Calculated properties

r²SCANh predicts that AgZn2GaSe4 [I-42m] has a computed E_g^dir of 1.88 eV, a computed SOC-corrected band gap of 1.80 eV, a density of 5.47 g/cm3 and an energy above the lowest-energy combination of other phases of 9 meV atom⁻¹.
DFT-r2SCAN gives Sr2Fe3O3Se2 [Pbam] a formation energy of -1.7 eV per atom.
r²SCAN+rVV10 predicts that Ca2Al3O6F [P-1] has a density of 3.09 g/cm3, an energy above the lowest-energy combination of other phases of 26 meV atom⁻¹ and a crystal binding energy relative to isolated atoms of 6.27 eV per atom.
r²SCAN+U gives the SrLaMnSbO₆ (1 1 1) surface [Pc] a specific surface energy of 1.3 J m⁻².
rev-vdW-DF2 gives La₂SBr₂ [R3̄m] a formation energy of -2.1 eV per atom.
DFT-r2SCAN predicts that YCu₂Ge₂ [I4/mmm] has a bulk modulus of 111 GPa.
isotropic Eliashberg theory in r²SCAN predicts that Zr3TiN4 [R-3m] has an isotropic Eliashberg T_c of 13.2 K.
r²SCAN+rVV10 predicts that the Sr₂SnBi₂ (1 1 0) surface [Immm] has a specific surface energy of 0.6 J m⁻².
AMSET without the carriers' screening of phonons (r²SCAN's bands fitted to HSE06's, with spin-orbit coupling) predicts that beta-GaSe has an n-type carrier mobility at 600 K computed with AMSET of 57 cm²/(V s), a peak n-type thermoelectric power factor S²σ at 600 K from AMSET of 46.7 μW/(cm K²), a thermoelectric power from AMSET for 10¹⁹ electrons/cm³ at 600 K of -448 μV K⁻¹, a ZT at optimal n-type doping (T = 600 K, assumed κ_L) of 1.47, an electron drift mobility along the second-best axis at T = 600 K from AMSET of 61 cm²/(V s) and a polar optical phonon scattering rate of electrons in the pure crystal at 600 K of 75.1 per ps.
r²SCAN+rVV10 gives Sr₂Au₃Bi [P2₁/m] a volume of 26 Å3/atom.
r²SCAN+rVV10 predicts that the NaGe₃SbTe₅ (101̄4) surface [R3m] (remark: may be polar) has a specific surface energy of 0.4 J m⁻².
r²SCAN+U gives Sr₄Cu₂O₇ [P2₁/c] a Γ_4ph/Γ_total of heat-carrying phonons at 300 K (r2SCAN+U, BTE) of 7.0 %.